Q: What does r2SCAN meta-GGA give for a (101) slab of NdPdSn in Pnma, No. 62 (Nd-terminated, with NdPdSn beneath)?
A: The tensile surface stress averaged over directions is 0.6 N/m.

Q: What does r2SCAN meta-GGA give for a (001) slab of Ba2SrRhO6 in C2/m, No. 12 (terminated by a half-occupied layer of Sr, with O beneath)?
A: The tensile surface stress averaged over directions is 1.0 N/m.

Task: estimate the r²SCAN+rVV10 result for a (001) slab of Nb2S in P4/nmm, No. 129 (S-terminated, with Nb beneath).
Answer: tensile surface stress averaged over directions 0.5 N/m

Task: estimate the r2SCAN meta-GGA result for the (0001) surface of Sr3GeN3 in R-3 (ending in 3 Sr over Ge).
Answer: tensile surface stress averaged over directions -0.3 N/m

Task: estimate the r2SCAN meta-GGA result for a (111) slab of Zr3Al in Pm-3m, No. 221 (Zr3Al-terminated, with Zr3Al beneath).
Answer: tensile surface stress averaged over directions 1.1 N/m

Q: What does r2SCAN meta-GGA give for a (110) slab of face-centered cubic lead (terminated by a half-occupied layer of Pb, with Pb beneath)?
A: The tensile surface stress averaged over directions is 0.2 N/m.

Q: What does r2SCAN meta-GGA give for a (100) slab of Ho3FeB7 in Cmcm, No. 63 (Ho3FeB7-terminated, with Ho3FeB7 beneath)?
A: The tensile surface stress averaged over directions is 2.6 N/m.

Q: What does r2SCAN meta-GGA give for a (001) slab of β-AgCuPO4 (Ag-terminated, with O beneath)?
A: The tensile surface stress averaged over directions is 0.7 N/m.

Task: estimate the r²SCAN+rVV10 result for a (131) slab of Y3PTe2 in C2/m, No. 12 (Y-terminated, with YPTe2 beneath).
Answer: tensile surface stress averaged over directions 1.4 N/m

Q: What does r2SCAN meta-GGA give for a (001) slab of YPtZn in Pnma, No. 62 (Y-terminated, with Pt beneath)?
A: The tensile surface stress averaged over directions is 0.6 N/m.

Task: estimate the r2SCAN meta-GGA result for the (001) surface of SrRh2P2 in I4/mmm (ending in half a plane of Sr over P).
Answer: tensile surface stress averaged over directions 0.9 N/m

Task: estimate the r2SCAN meta-GGA result for the (110) surface of TiVN2 in P4/mmm (ending in TiVN2 over TiVN2).
Answer: tensile surface stress averaged over directions 4.5 N/m

Task: estimate the r2SCAN meta-GGA result for the (110) surface of In8IrO8 in Fm-3m (ending in 2 In over 2 O).
Answer: tensile surface stress averaged over directions 0.3 N/m

Task: estimate the r2SCAN meta-GGA result for the (10-113) surface of Ba4Sr8Ca in R-3m (ending in Ba4Sr8Ca over Ba4Sr8Ca).
Answer: tensile surface stress averaged over directions -0.1 N/m

Task: estimate the r²SCAN+rVV10 result for a (101) slab of Cu2CdGeTe4 in I-42m, No. 121 (terminated by a half-occupied layer of Cd, with Te beneath).
Answer: tensile surface stress averaged over directions -0.2 N/m

Q: What does r2SCAN meta-GGA give for a (110) slab of L12 ZrPt3 in Pm-3m, No. 221 (terminated by a half-occupied layer of Pt, with ZrPt beneath)?
A: The tensile surface stress averaged over directions is 1.7 N/m.

Q: What does r2SCAN meta-GGA give for the (111) surface of Mn2Al3 in P4132 (ending in half a plane of Al over 3 Al and 3 Mn)?
A: The tensile surface stress averaged over directions is 1.0 N/m.

Q: What does r2SCAN meta-GGA give for a (01-12) slab of Ba4Nb2O9 in P-3m1, No. 164 (terminated by a half-occupied layer of O, with Nb beneath)?
A: The tensile surface stress averaged over directions is 0.0 N/m.

Task: estimate the r2SCAN meta-GGA result for a (101) slab of La2Rh3Sn5 in Ibam, No. 72 (Rh-terminated, with Sn beneath).
Answer: tensile surface stress averaged over directions 0.8 N/m

Q: What does r²SCAN+rVV10 give for a (110) slab of Ca5TeSe4 in I4/m, No. 87 (terminated by a half-occupied layer of CaTe, with CaSe beneath)?
A: The tensile surface stress averaged over directions is 0.8 N/m.

Q: What does r²SCAN+rVV10 give for a (10-10) slab of SrAs in P-62m, No. 189 (Sr-terminated, with 2 As, Sr and Sr2As2 beneath)?
A: The tensile surface stress averaged over directions is -0.4 N/m.

Task: estimate the r2SCAN meta-GGA result for a (20-1) slab of La2Co2Ga2C in C2/m, No. 12 (Ga-terminated, with Co beneath).
Answer: tensile surface stress averaged over directions 1.1 N/m

Q: What does r²SCAN+rVV10 give for a (001) slab of CuInTeS in I2_12_12_1, No. 24 (terminated by a half-occupied layer of Te, with In beneath)?
A: The tensile surface stress averaged over directions is 0.9 N/m.

Q: What does r2SCAN meta-GGA give for a (101) slab of oP10-iron tetraboride (B-terminated, with B and Fe beneath)?
A: The tensile surface stress averaged over directions is 1.9 N/m.